DFT results

formula  symmetry  system  theory  remark  result
NbS2  P-3m1  sheet, 3 layers  DFT-LDA  -  density of electronic states g(E) within roughly 0.2 eV on either side of the Fermi level 0.558 states/eV per atom
CuAl<sub>4</sub>  I4/m, no. 87  -  DFT (PBEsol)  -  density of electronic states g(E) within roughly 0.2 eV on either side of the Fermi level 0.356 states/eV per atom
(001) AgAl surface  I4<sub>1</sub>/amd, no. 141  d<sub>slab</sub> = 10.5 Å  WC  doubtful  density of electronic states g(E) within roughly 0.2 eV on either side of the Fermi level 0.400 states/eV per atom
Ru<sub>2</sub>Pt  Immm, no. 71  -  DFT (PBE)  -  density of electronic states g(E) within roughly 0.2 eV on either side of the Fermi level 0.782 states/eV per atom; Fermi velocity averaged over the Fermi surface 5.056 10⁵ m/s
WMoSi4  P4/mmm  -  PW91  -  density of electronic states g(E) within roughly 0.2 eV on either side of the Fermi level 0.086 states/eV per atom
LaNiGa<sub>2</sub>  Cmmm, no. 65  -  DFT (r2SCAN)  -  density of electronic states g(E) within roughly 0.2 eV on either side of the Fermi level 0.648 states/eV per atom
WC-type MoN  P-6m2  (11-20) surface, 5.7 Å film  DFT-LDA  -  density of electronic states g(E) within roughly 0.2 eV on either side of the Fermi level 0.485 states/eV per atom
Ni5Li4Ga  P4/m  (110) surface, 4.4 Å film  DFT (PBE)  doubtful  density of electronic states g(E) within roughly 0.2 eV on either side of the Fermi level 0.943 states/eV per atom
TiS<sub>2</sub>  P-3m1, no. 164  2D sheet, 5 layers thick  DFT-LDA  -  density of electronic states g(E) within roughly 0.2 eV on either side of the Fermi level 0.205 states/eV per atom
(11-20) BaGa<sub>4</sub>Sn surface  P3m1, no. 156  d<sub>slab</sub> = 4.8 Å  DFT-LDA  -  density of electronic states g(E) within roughly 0.2 eV on either side of the Fermi level 0.338 states/eV per atom
(10-10) Pt<sub>2</sub>CuAl<sub>6</sub> surface  P-3m1, no. 164  d<sub>slab</sub> = 14.3 Å  DFT (PBEsol)  -  density of electronic states g(E) within roughly 0.2 eV on either side of the Fermi level 0.408 states/eV per atom
hexagonal NbSi<sub>2</sub>  -  -  DFT-LDA  -  density of electronic states g(E) within roughly 0.2 eV on either side of the Fermi level 0.392 states/eV per atom
Li<sub>2</sub>AuSn  F-43m, no. 216  -  DFT (PBEsol)  -  density of electronic states g(E) within roughly 0.2 eV on either side of the Fermi level 0.249 states/eV per atom; Fermi velocity averaged over the Fermi surface 10.62 10⁵ m/s
In<sub>2</sub>GaS<sub>4</sub>  P3m1, no. 156  2D sheet, 2 layers thick  r²SCAN+D4  -  density of electronic states g(E) within roughly 0.2 eV on either side of the Fermi level 0.418 states/eV per atom
(11-20) LaCu<sub>2</sub> surface  P6/mmm, no. 191  d<sub>slab</sub> = 10.7 Å  DFT (PBE)  -  density of electronic states g(E) within roughly 0.2 eV on either side of the Fermi level 0.817 states/eV per atom
(001) MgAl surface  Fd-3m, no. 227  d<sub>slab</sub> = 8.5 Å  DFT-LDA  doubtful  density of electronic states g(E) within roughly 0.2 eV on either side of the Fermi level 0.589 states/eV per atom
(100) LaRhSi<sub>3</sub> surface  I4mm, no. 107  d<sub>slab</sub> = 4.3 Å  DFT (PBE)  -  density of electronic states g(E) within roughly 0.2 eV on either side of the Fermi level 0.667 states/eV per atom
hcp Sc  -  -  SCAN  -  density of electronic states g(E) within roughly 0.2 eV on either side of the Fermi level 1.825 states/eV per atom; Fermi velocity averaged over the Fermi surface 2.540 10⁵ m/s
Hf<sub>2</sub>CN  C2/m, no. 12  -  DFT (PBE)  -  density of electronic states g(E) within roughly 0.2 eV on either side of the Fermi level 0.231 states/eV per atom
(10-10) Al<sub>2</sub>Cu surface  P-3m1, no. 164  d<sub>slab</sub> = 4.9 Å  DFT (PBEsol)  -  density of electronic states g(E) within roughly 0.2 eV on either side of the Fermi level 0.464 states/eV per atom
Ta<sub>2</sub>C  -  (11-20) slab, around 8 angstroms thick, outermost tantalum swapped out for hafnium  DFT (PBEsol)  -  density of electronic states g(E) within roughly 0.2 eV on either side of the Fermi level 0.881 states/eV per atom
(11-20) PbSiGe<sub>2</sub> surface  R3m, no. 160  d<sub>slab</sub> = 8.3 Å  DFT (PBE)  doubtful  density of electronic states g(E) within roughly 0.2 eV on either side of the Fermi level 0.223 states/eV per atom
(100) PtNi<sub>3</sub> surface  C2/m, no. 12  d<sub>slab</sub> = 8.5 Å  DFT (PBE)  -  density of electronic states g(E) within roughly 0.2 eV on either side of the Fermi level 1.656 states/eV per atom; spin polarisation of the electronic states near the Fermi level -76.17 %; largest single-site spin moment (m<sub>max</sub>) 0.806 Bohr magnetons
(110) MoReS<sub>2</sub>Te<sub>2</sub> surface  Imm2, no. 44  d<sub>slab</sub> = 5.1 Å  rev-vdW-DF2  -  density of electronic states g(E) within roughly 0.2 eV on either side of the Fermi level 0.414 states/eV per atom